{"compound": "Se vacancy near the interface of amorphous HfO2 on monolayer WSe2", "system": "in monolayer WSe2, 1.6 Å from interface 1, coordinated by 3 W", "method": "TASK", "remark": "one site in one model; the same calculation in HSE06 missed its lab check", "CTL (0/-1) referenced to the VBM of single-layer WSe2 [eV]": 1.14}